Simulation summary

With SCAN, we obtain for a sheet of arsenic triselenide (#12) (3 layers) a calculated direct band gap of 0.885 eV. In experiments on bulk As2Se3 (phase not stated), the smallest direct gap is 2.2 eV (single crystal, optical absorption and photoconduction).
Calculations on F substituting for O (next to 2 Ti) in Pb2ZrTiO6 (Pmm2) (1 in 24) with HSEsol (remark: doubtful: the moment doesn't fit the electron count, so bands are partly filled on this k-mesh) yield a calculated widest gap in the density of states around EF of 3.176 eV, a calculated E_LUMO − E_HOMO of 0.000 eV, a net spin magnetic moment per cell of 0.750 Bohr magnetons and a max. atomic spin moment ms of 0.197 Bohr magnetons.
With r2SCAN+D3(BJ), we obtain for a sheet of ordered Hf₀.₈Ti₀.₂Se₂ (#12) (2 layers) a cleavage energy Ecl of 0.37 J m-2.
With GGA-PBEsol, we obtain for a neutral oxygen vacancy (VO) (next to 1 Si) in ordered Sn₀.₇₅Si₀.₂₅O₂ (#71) (36-atom cell) a maximum change in position of a host atom of 0.671 Å.
Calculations on LaYP₂O₈ (#119) with GGA-PBE (remark: doubtful: it includes the strain energy of another functional's geometry) yield a formation enthalpy of -2.99 eV per atom.
With MACE-MPA-0 (machine-learned potential), we obtain for WNb2VO8 (Pmmm) (remark: doubtful: it relaxed to a cell whose proportions differ from the given one's by over 8%) a V/N of 12.1 Å³/atom.
Calculations on a neutral aluminum-on-indium antisite defect (AlIn) (next to 1 As and 3 Sb) in ordered In₀.₄Al₀.₆As₀.₄Sb₀.₆ (#8) (30-atom cell) with r²SCAN yield a mean radial shift ⟨Δr⟩ of the defect's first neighbours (negative if inward) of -0.131 Å and a maximum change in position of a host atom of 0.134 Å.
Calculations on InGaAlAs₃ (#156) with PET-OMat-S (machine-learned potential) yield a min. optical phonon freq. at Γ (imag. as negative) of 43.87 cm-1.
Calculations on ordered Cd₀.₅Hg₀.₅Se (#115) with PET-OMat-S (machine-learned potential) yield a compression modulus of 42 GPa.
With MACE-MPA-0 (machine-learned potential), we obtain for a neutral boron vacancy (VB) (next to 5 B and 1 C) in rhombohedral boron carbide (30-atom cell, C-rich) an E_f of 2.74 eV.
Calculations on HfMoN₂ (#187) with GGA-PBEsol yield an average DOS within approximately ±0.2 eV of the Fermi level of 0.277 states/eV per atom and an avg. Fermi velocity vF of 2.505 10⁵ m/s.
With rSCAN, we obtain for fully lithiated graphite (LiC₆) (remark: doubtful: it includes the strain energy of another functional's geometry) a formation enthalpy of -0.12 eV per atom.
With PET-MAD-S 1.6 (machine-learned potential), we obtain for gallium on the lead site (GaPb) in SnPbS₂ (#123) (1 in 8) a substitutional energy of 0.87 eV.
With PBE+D3(BJ), we obtain for a sheet of VSnS₃Se (#8) (2 layers) an average DOS within approximately ±0.2 eV of the Fermi level of 0.465 states/eV per atom, a spin polarization near the Fermi level of 58.19 % and a max. atomic spin moment ms of 0.919 Bohr magnetons.
Calculations on ordered In₀.₃₇₅Ga₀.₁₂₅Al₀.₅P₀.₇₅As₀.₂₅ (#8) with GGA-PBE yield an electron effective mass m* of 0.15 mₑ.
Calculations on Li₄TaBiNb₂O₁₂ (#146) with MACE-MPA-0 (machine-learned potential) yield an elastic tensor component C44 of 62.13 GPa, a VRH Poisson's ratio of 0.238, a polycrystalline longitudinal sound velocity of 5.619 km/s, a S-wave velocity of the polycrystalline material of 3.295 km/s and an elastic Debye temperature θD of 483.6 K.
With DFT-LDA, we obtain for a sheet of GeBi2Te4 (R-3m) (1 layer) an ionization potential of 5.39 eV.
Calculations on bismuth on the titanium site (BiTi) in a sheet of titanium diselenide (25% Bi) with PBEsol+SOC (remark: doubtful) yield an average DOS within approximately ±0.4 eV of the Fermi level of 0.368 states/eV per atom.
With DFT-LDA, we obtain for LiBGeO₄ (#82) a calculated electronic band gap of 4.37 eV.
Calculations on the (11-20) surface of ilmenite-type MgSnO3 (R-3) (10.7 Å film) with GGA-PBE yield a CBM depth below vacuum of 5.43 eV.
Calculations on the (001) surface of Pd (Fd-3m) (6.6 Å film) with GGA-PBEsol yield a surface formation energy of 1.77 J m-2. When Pd (fcc, Fm-3m) is measured, the mean surface energy is 2.1 J/m².
Calculations on the (0001) surface of MoFe3 (P63/mmc) (6.1 Å film) with GGA-PBEsol yield a magnetic moment of 0.86 μB/atom.
With r²SCAN, we obtain for PbCdSe2 (P4/mmm) a V/N of 26.3 Å³/atom.
With DFT-LDA, we obtain for a sheet of ordered InSe₀.₅S₀.₅ (#164) (2 layers) an ionization potential of 6.09 eV.